Computed values

[SevenNet-0 (machine-learned potential)] NaPtAgGe2 in I-4m2: softest optical mode frequency at q = 0 (negative if unstable) = -41.43 1/cm
[PET-OMAD-S (machine-learned potential)] magnesium cadmium selenide MgCd2Se3 in Cmc2_1, -1% biaxial strain parallel to (001): softest optical mode frequency at q = 0 (negative if unstable) = 32.41 1/cm
[MACE-MPA-0 (machine-learned potential)] Rh2O3(II)-type Ga2O3, +0.5% biaxial strain parallel to (010): softest optical mode frequency at q = 0 (negative if unstable) = 129.0 1/cm
[HSE06+D3(BJ)] 1T-TiS2 in P-3m1, +2% [11-20] uniaxial strain: softest optical mode frequency at q = 0 (negative if unstable) = 147.7 1/cm